Simulation summary

1. Si2H4O(OH)F (space group P1): r²SCAN+D4 total magnetic moment per atom 0.00 Bohr magnetons per atom
2. CsLaSnSe4 (space group P21): r²SCAN+rVV10 total magnetic moment per atom 0.00 Bohr magnetons per atom
3. BaLa3Fe4O12 (space group Cm): r²SCAN+U (remark: the magnetic order is undecided) total magnetic moment per atom 0.45 Bohr magnetons per atom
4. VOBr2 (space group Ama2): r²SCAN+U (remark: the magnetic order is undecided) total magnetic moment per atom 0.25 Bohr magnetons per atom
5. RbCdZrF7 (space group P21/m): r²SCAN total magnetic moment per atom 0.00 Bohr magnetons per atom
6. NaPS2 (space group Cm): HSE06 total magnetic moment per atom 0.00 Bohr magnetons per atom
7. RbZnAs (space group P63/mmc): r²SCAN+rVV10 total magnetic moment per atom 0.00 Bohr magnetons per atom
8. TiNi3P (space group P4/nmm): r²SCAN+rVV10 (remark: the magnetic order is undecided) total magnetic moment per atom 0.00 Bohr magnetons per atom
9. CeNiSn (space group Pnma): r²SCAN total magnetic moment per atom 0.00 Bohr magnetons per atom
10. SrYMn2O6 (space group Pmc21): r²SCAN total magnetic moment per atom 0.70 Bohr magnetons per atom
11. Li2Nb3Tc3Te6 (space group P-6): r²SCAN+rVV10 total magnetic moment per atom 0.00 Bohr magnetons per atom
12. permingeatite (Cu3SbSe4): r²SCAN total magnetic moment per atom 0.00 Bohr magnetons per atom
13. Eu2BrClF2 (space group Pmma): r²SCAN (remark: the magnetic order is undecided) total magnetic moment per atom 2.33 Bohr magnetons per atom
14. Gd2InGe2 (space group P4/mbm): r²SCAN total magnetic moment per atom 0.00 Bohr magnetons per atom
15. CsTiI3 (space group P63/mmc): r²SCAN total magnetic moment per atom 0.00 Bohr magnetons per atom
16. BaCdCo2O5 (space group P4mm): r²SCAN+U total magnetic moment per atom 0.13 Bohr magnetons per atom
17. Cr2B5 (space group P-6m2): GGA-PBE total magnetic moment per atom 0.00 Bohr magnetons per atom
18. Na2GeN2 (space group C2/c): r²SCAN+rVV10 total magnetic moment per atom 0.00 Bohr magnetons per atom
19. IrSeI (space group C2/m): r²SCAN+D4 total magnetic moment per atom 0.00 Bohr magnetons per atom
20. Ba2NiCoO6 (space group P-3m1): r²SCAN total magnetic moment per atom 0.00 Bohr magnetons per atom
21. Y3NiAl3Si2 (space group P-62m): r²SCAN total magnetic moment per atom 0.00 Bohr magnetons per atom
22. GdPtGeH (space group P-6m2): r²SCAN total magnetic moment per atom 0.00 Bohr magnetons per atom
23. CaIn2AsP (space group P-3m1): r²SCAN+rVV10 total magnetic moment per atom 0.00 Bohr magnetons per atom
24. SrNiGe (space group P63/mmc): r²SCAN total magnetic moment per atom 0.00 Bohr magnetons per atom